{"compound": "amorphous indium gallium oxide with an atomic In:Ga ratio of 1:5", "system": "O atom (neighbours Ga at 1.84 Å (which has 4 O), Ga at 1.84 Å (4 O), In at 2.26 Å (6 O)), quenched structure 3, no defects, broadening of 1 eV, energy axis shifted so the ZnO peak matches experiment", "method": "r2SCAN with a full core hole", "remark": "such values missed their lab check; a learned potential made the glass", "O K-edge absorption onset at a cross section of 0.25 Mb [eV]": 532.54, "centre of gravity of the oxygen K-edge X-ray absorption spectrum over 528–548 eV [eV]": 538.35, "O K-edge XANES peak energy (peak 1 of 2) [eV]": 534.4, "energy position of oxygen K-edge XANES peak 2 of 2 [eV]": 539.3}
{"compound": "TiSi", "space_group": "Pnma", "system": "cleavage on the (001) plane, FeB-type structure, axes b < c < a, cut between atomic planes 1.28 Å apart, with Ti outermost on both sides", "method": "r2SCAN+rVV10 on r2SCAN geometries", "remark": "not checked against measurements", "work of cleavage into two relaxed (1×1) surfaces [J m-2]": 4.48, "unrelaxed cleavage energy (total for both faces) [J m-2]": 4.87, "critical stress σc for rigid cleavage, estimated at the r²SCAN peak-stress opening [GPa]": 34.0}
{"compound": "ordered Ga0.75Al0.25P", "space_group": "#215", "system": "zinc at an interstitial site, ordered phase of the alloy", "method": "HSE", "remark": "the guest may have taken a host atom's site", "dNN(Zn–P) at q = 0 [angstrom]": 2.25}
{"compound": "amorphous In-Ga oxide (In:Ga = 1:2)", "system": "O atom (neighbours Ga at 1.94 Å (which has 5 O), In at 2.10 Å (6 O), Ga at 2.13 Å (6 O), In at 2.14 Å (5 O)), defect-free, quenched sample 1, rearranged to a lower form, 1 eV broadening, energy scale calibrated to ZnO's measured peak", "method": "LAK with a full core hole on r2SCAN geometries", "remark": "such values missed their lab check; a learned potential made the glass", "O K-edge absorption onset at a cross section of 0.25 Mb [eV]": 531.73, "centre of gravity of the oxygen K-edge X-ray absorption spectrum over 528–548 eV [eV]": 538.64, "O K-edge XANES peak energy (peak 1 of 2) [eV]": 533.3, "energy position of oxygen K-edge XANES peak 2 of 2 [eV]": 538.7}
{"compound": "clean Re(0001)", "system": "ordered monolayer of the carboxylic acid C7H6O2 (R-COOH → RCOO* + ½ H2, R = phenyl), 3.81 molecules/nm², 2 per cell", "method": "r2SCAN+rVV10 on rev-vdW-DF2 geometries", "remark": "this kind of calculation missed its lab check; such changes were mostly too negative; a ring has leant over, and binds through its carbons", "work-function modification Δϕ due to the coating [eV]": -1.58}
{"compound": "the gas-phase dissociative ionization e⁻ + TeCl(NHtBu) → Te(NHtBu)⁺ + Cl + 2 e⁻", "method": "CCSD(T)//ωB97X-D3(BJ)", "remark": "not checked against measurements; a ground state's spin is unsure", "0 K thermochemical limit for the reaction [eV]": 10.16}
{"compound": "amorphous In-Ga-Zn-O (In:Ga:Zn = 2:1:2)", "system": "O atom (bonded to 1 In and 2 Zn; 3.88 Å from the defect) at an O vacancy holding two H (charge 0; as two H on metals; the missing O was bonded to 2 In and 1 Zn; nearest metals Zn at 2.0 Å, In at 2.1 Å, Zn at 2.9 Å, In at 3.1 Å and Zn at 3.4 Å)", "method": "r²SCAN", "remark": "not checked against measurements; a learned potential made the glass; includes a lasting rearrangement of the glass; with the core hole its sign may differ", "initial-state O 1s core-level binding energy shift relative to the O average in the defect-free film [eV]": -0.62, "initial-state ΔBE(O 1s) vs. the same atom without the defect [eV]": -0.12}
{"compound": "α-cristobalite SiO2(101) surface with 4.9 single silanol groups per nm²", "system": "band of the Si-O stretch of OH bonded to Ru and Si (one mode per cell) at the reacting site after the step O-Ru(C5H5)(CO)2* + H2O → O-Ru(OH)(CO)2* + CpH (earlier: RuCpEt(CO)2 binds at O-H and loses Et as C2H6), A_cell = 1.6 nm²", "method": "GGA-PBEsol", "remark": "not checked against measurements; the product may have lower forms", "surface-normal component of the infrared intensity per cell [km/mol]": 6.3}
{"compound": "reaction Al(N(CH3)2)2* → Al(N(CH3)2)* + N(CH3)2* on Al/Rh-terminated RhAl(110) precovered with 11.9 Al per nm²", "system": "lateral cell area: 1.01 nm²", "method": "harmonic transition-state theory on r2SCAN+rVV10//rev-vdW-DF2", "remark": "the same calculation in rev-vdW-DF2 missed its lab check on clean surfaces' barriers", "log₁₀ of the forward rate constant kf (s⁻¹) at 200 °C": 4.0, "log₁₀ of the forward rate constant kf (s⁻¹) at 300 °C": 5.6, "log₁₀ of the forward rate constant kf (s⁻¹) at 400 °C": 6.6, "log10 kb (s⁻¹ per site, unit coverages) at 300 °C": 2.4}
{"compound": "IrSi", "space_group": "#62", "system": "diffusion of interstitial iodine, resting configuration: I substituting for Si, displaced Si atom pushed off its site, minimum-diffusivity direction [100]", "method": "r2SCAN+rVV10 + harmonic transition-state theory on rescaled r2SCAN geometries and vibrations", "remark": "not checked against measurements; the lowest interstitial has a host atom off its site, which may take a high barrier to reach; the small cell strains the interstitial, raising its energy; the small cell strains the saddle, raising its energy; one saddle of the network is mostly a move of host atoms, with an assumed prefactor; a lower path may have been missed; most of the impurity would be trapped at vacancies, so a measured diffusivity would be lower; reaching this path from the most stable site may cost more", "log10 of the diffusion coefficient in m²/s at 100 °C": -50.3, "log10 of the diffusion coefficient in m²/s at 400 °C": -30.7, "log10 of the diffusion coefficient in m²/s at 800 °C": -21.8, "Arrhenius activation energy Ea of diffusion at 400 °C [eV]": 3.23, "log10 D0 (D0 in m²/s, T = 400 °C)": -6.6}
{"compound": "Si2H6* → SiH3SiH2* + H* on Ni-precovered, Si-terminated NiSi2(111) (15.6 Ni/nm²)", "system": "lateral cell area: 1.15 nm²", "method": "RPBE//rev-vdW-DF2", "remark": "the surface itself rearranges; it binds differently on the clean surface", "transition-state energy relative to that on the clean surface, both referenced to the gas phase [eV]": -1.79}
{"compound": "elementary step SiBr2I* → SiBr2* + I* on the Si-terminated (210) surface of HfSi (cell with b < c < a)", "method": "harmonic transition-state theory on optB88-vdW//rev-vdW-DF2", "remark": "the same calculation in rev-vdW-DF2 missed its lab check on barriers", "log₁₀ of the forward rate constant kf (s⁻¹) at 200 °C": 12.1, "log₁₀ of the forward rate constant kf (s⁻¹) at 300 °C": 12.2, "log₁₀ of the forward rate constant kf (s⁻¹) at 400 °C": 12.2, "log10 kb (s⁻¹ per site, unit coverages) at 300 °C": 9.0}
{"compound": "Ni(EtCp)2 adsorbed on Ni/Si-terminated NiSi(111) precovered with 5.2 Cl per nm²", "system": "1.54 nm² cell", "method": "rev-vdW-DF2", "remark": "the layer rearranges into a higher form than its reference, and a lower one may exist; the search may have missed a lower arrangement of the layer", "shortest adsorbate-to-substrate C–Si bond distance [angstrom]": 1.96, "longest intra-adsorbate C-C bond length [angstrom]": 1.55, "longest Ni–C bond in the adsorbed species [angstrom]": 2.14}
{"compound": "zincblende Si0.5Ge0.5", "system": "oxygen at an interstitial site neighboring gallium substituting for silicon, an ordered alloy, charge -1, atom: Ga with 4 Ge at 2.39 to 2.42 Å, part of the defect", "method": "r2SCAN ΔSCF", "remark": "such values missed their lab check, which had only other elements; one k-point can split like atoms by about 0.3 eV", "Ga 2p core-level binding energy shift relative to substitutional Ga on the Si site in charge state -1 [eV]": 0.03, "initial-state contribution to the Ga 2p core-level shift relative to substitutional Ga on the Si site in charge state -1 [eV]": 0.05, "final-state component of the Ga 2p CLS (vs. Ga_Si with q = -1) [eV]": -0.02}
{"compound": "gaseous GaH3(thf)", "system": "name: trihydrido(tetrahydrofuran)gallium", "method": "binary-encounter-Bethe (BEB) theory on G0W0 levels//ωB97X-D3(BJ)", "remark": "not checked against measurements", "total ionisation cross section σ_ion for 100 eV electrons [Å²]": 16.2, "total ionisation cross section σ_ion for 200 eV electrons [Å²]": 13.2, "total ionisation cross section σ_ion for 500 eV electrons [Å²]": 8.02, "total ionisation cross section σ_ion for 1000 eV electrons [Å²]": 4.98}
{"compound": "beta-Ga2O3", "system": "fluorine substituting for oxygen neighboring calcium substituting for gallium, charge-state-specific ground-state geometry", "method": "DD-r2SCAN", "remark": "not checked against measurements", "lowest eigenvalue of the elastic dipole tensor in charge state 0 (positive for lattice expansion) [eV]": 13.1, "middle principal value of the elastic dipole tensor Pij at q = 0 (positive = expands the crystal) [eV]": 14.9, "largest eigenvalue of the defect force-dipole tensor at charge 0 (positive when the defect expands the lattice) [eV]": 18.5}
{"compound": "H2O2 adsorbed on Rh(111) precovered with 2.5 Me-amd per nm²", "system": "1.57 nm² cell, Me-amd: N,N'-dimethylacetamidinate", "method": "optB88-vdW//rev-vdW-DF2", "remark": "the same calculation in rev-vdW-DF2 missed its lab check on clean surfaces", "adsorption energy (negative values indicate binding) [eV]": -0.93}
{"compound": "amorphous indium gallium oxide with an atomic In:Ga ratio of 3:1", "system": "In atom (bonded to 5 O at 2.05 to 2.22 Å), defect-free, melt-quenched sample 8", "method": "r²SCAN", "remark": "such values missed their lab check, which had only other elements; a learned potential made the glass", "quadrupole coupling constant C_Q of ¹¹⁵In [MHz]": -201, "quadrupolar asymmetry parameter ηQ": 0.57}
{"compound": "W2C", "space_group": "#162", "system": "vanadium substituting for tungsten", "method": "r²SCAN", "remark": "not checked against measurements", "V impurity formation energy, referenced to bulk V and bulk W [eV]": -1.17}
{"compound": "the gas-phase dissociative ionization e⁻ + CrO2(NMe2)2 → CrO(NMe2)2⁺ + O + 2 e⁻", "method": "B2GP-PLYP-D3(BJ)//ωB97X-D3(BJ)", "remark": "not checked against measurements; the double hybrid and the other functionals disagree", "0 K thermochemical limit for the reaction [eV]": 14.42}
{"compound": "Si2N2O", "space_group": "#36", "system": "nickel substituting for silicon, charge -1, spin 3/2, about C1 symmetry, nucleus: Ni with 1 O at 1.78 Å and 3 N at 1.87 to 1.88 Å, part of the defect and with the most spin", "method": "DD-PBE0 on HSE06 geometries", "remark": "not checked against measurements", "CQ(⁶¹Ni) [MHz]": 23.2}
{"compound": "pristine m-ZrO2(-111)", "system": "ordered monolayer of the carboxylic acid C12H25NO2 (R-COOH → RCOO* + H*, R = 11-aminoundecyl, H* on a surface anion)", "method": "rev-vdW-DF2", "remark": "this kind of calculation missed its lab check", "surface coverage giving the lowest energy per molecule, out of 2.25 and 4.51 [molecules/nm²]": 2.25}
{"compound": "VN", "space_group": "#187", "system": "diffusion of interstitial manganese", "method": "r²SCAN", "remark": "not checked against measurements; a lower path may be missing", "activation energy for migration in the [001] direction [eV]": 1.73, "upper limit on the migration energy for diffusion in all three dimensions [eV]": 1.96, "solution energy at the highest saddle point, relative to bulk Mn [eV]": 9.89}
{"compound": "amorphous indium zinc oxide with an atomic In:Zn ratio of 1:1", "system": "O atom (bonded to 4 In; 2.95 Å from the defect) at interstitial H (charge -1; as H on metal; nearest metals In at 1.9 Å, Zn at 2.0 Å, In at 2.2 Å, In at 3.0 Å and In at 3.4 Å)", "method": "HSE06 on r2SCAN geometries", "remark": "such values missed their lab check; a learned potential made the glass; usually not the lowest form at this charge; includes a lasting rearrangement of the glass", "¹⁷O NMR quadrupolar coupling parameter C_Q [MHz]": 1.97}
{"compound": "the gas-phase ligand exchange ZrCl4 + GeH4 → ZrHCl3 + GeH3Cl", "method": "transition-state theory with Eckart tunneling on CCSD(T)//ωB97X-D3(BJ)", "remark": "not checked against measurements; its basis overbinds saddles with such heavy atoms, so the barrier is probably too low", "decadic logarithm of the reaction rate constant in cm³ per molecule per second at 100 °C in the high-pressure limit": -33.5, "decadic logarithm of the reaction rate constant in cm³ per molecule per second at 200 °C in the high-pressure limit": -29.1, "decadic logarithm of the reaction rate constant in cm³ per molecule per second at 300 °C in the high-pressure limit": -26.3, "decadic logarithm of the reaction rate constant in cm³ per molecule per second at 400 °C in the high-pressure limit": -24.2}
{"compound": "the aqueous oxidation of the Ge-Si bond of Ge(SiH3)F2-SiH3 (a cluster model of SiGe) by HO2⁻", "system": "3 further explicit waters, etchant at 1 mol/L, multistep oxidation", "method": "PBE0-D3(BJ)/SMD//B3LYP-D4", "remark": "this method missed its lab check; the change with temperature is unreliable; rough, as its top isn't a saddle; ωB97M-V's barriers for Ge and SiGe are far above those from measured etch rates", "log10 of the Eyring rate constant per bond (s⁻¹) at 80 °C and 1 M etchant": 4.4}
{"compound": "Si(100)-(2×1), with one OH and one H on each dimer, and every OH on the same side of the row", "system": "C atom (in C3HCoNO4; bonded to O and Co; one of 3 alike) of reacted Co(CO)3(NO) (turned into C3HCoNO4 (with H from the slab, on Si)), coverage 0.85 per nm²", "method": "r2SCAN ΔSCF on r2SCAN+rVV10 geometries", "remark": "not checked against measurements; the surface is metastable, as it has a lower form; other products may be lower; less sure, as electrons probably drifted into a level that the hole pulls down", "C 1s binding energy shift relative to C bonded to O and Co in gas-phase Co(CO)3(NO) [eV]": -2.48, "final-state (screening) part of the C 1s shift relative to C bonded to O and Co in gaseous Co(CO)3(NO) [eV]": -1.78}
{"compound": "cubic BAs", "space_group": "#216", "system": "hydrogen at an interstitial site neighboring silicon substituting for boron, charge 0, C3v symmetry, local vibrational mode: the highest of 4, mainly a stretch of Si-H", "method": "RPBE at r2SCAN's lattice", "ω_harm (64-site cell, 1 k-point) [cm⁻¹]": 1807}
{"compound": "H interstitial in 4:1:1 (In:Ga:Zn) amorphous In-Ga-Zn oxide", "system": "S3 (174-atom structural model)", "method": "r2SCAN + transition-state theory", "remark": "a learned potential made the glass; not checked against measurements", "proton diffusivity relative to that of the deuteron at 100 °C": 1.3, "proton diffusivity relative to that of the deuteron at 200 °C": 1.3}
{"compound": "Mg diffusion along the coincidence interface of Cu(111) with C-terminated 3C-SiC(-1-1-1)", "system": "13:9 heterointerface supercell, azimuthal angle 13.9°, misfit strain of -1.4% and -1.4% accommodated in SiC", "method": "r²SCAN", "remark": "this method missed its lab check; an idealized interface", "[-101] diffusion activation energy, migration plus any defect formation [eV]": 1.29, "[1-21] diffusion activation energy, migration plus any defect formation [eV]": 1.29, "change in diffusion activation energy from bulk to boundary (direction of lowest activation energy) [eV]": -0.50, "lowest grain-boundary diffusion activation energy relative to bulk, including the segregation energy [eV]": -1.55}
{"compound": "acid-mediated hydrolysis of the silicon–fluorine bond by aqueous H3O⁺ on a halogen-etched silicon surface modeled as a Si(SiH3)3–F cluster", "system": "4 additional explicit water molecules, 1 M etchant, associative mechanism", "method": "ωB97M-V/SMD//B3LYP-D4", "remark": "this method missed its lab check; the change with temperature is unreliable; rough, as its top isn't a saddle; probably too high, as the hydronium must stay beside the bond", "Gibbs free energy barrier at 80 °C (largest rise from the reactants or any preceding minimum) [kJ/mol]": 78.0, "log10 of the Eyring rate constant per bond (s⁻¹) at 80 °C and 1 M etchant": 1.3, "Gibbs free energy barrier at 160 °C (largest rise from the reactants or any preceding minimum) [kJ/mol]": 90.4, "log10 of the Eyring rate constant per bond (s⁻¹) at 160 °C and 1 M etchant": 2.1}
{"compound": "gas-phase protolysis Hf(N(CH3)2)3Cp + CH3OH → Hf(N(CH3)2)3(CH3O) + CpH", "method": "PBE0-D3(BJ)//ωB97X-D3(BJ)", "remark": "the same calculation in ωB97M-V missed its lab check on transition metals' reaction enthalpies", "molar reaction enthalpy ΔrH at T = 298 K [kJ/mol]": 11.2}